crystal, theory, shortest bond from adsorbate Hf to surface Si [Å], shortest bond from adsorbate Hf to surface Hf [Å], shortest bond from adsorbate C to surface Hf [Å], shortest bond from adsorbate H to surface Hf [Å], shortest bond from adsorbate O to surface Hf [Å], longest Hf-C bond length within the adsorbate [Å]
Hf(CH3O)(MeCp)2(CH3) adsorbed on Si-terminated HfSi(210) (axes b < c < a), rev-vdW-DF2, 2.99, 3.79, 2.67, 2.23, 2.11, 2.65